cubic Ti6AlSb (Pm-3, cubic), (210) facet; r2SCAN meta-GGA; E_surf 1.8 J/m^2
tetragonal CdIn2GeAs4 (I-42m, tetragonal); HSE06 hybrid DFT; theoretical minimum direct band gap 0.47 eV; theoretical band gap in the presence of spin-orbit coupling 0.38 eV
trigonal MgPd3Ga2 (P-3m1, trigonal); r2SCAN meta-GGA; magnetic moment per atom 0.0 Bohr magnetons per atom
tetragonal ScIn (P4/mmm, tetragonal), (100) facet; r2SCAN+rVV10; work function 4.1 eV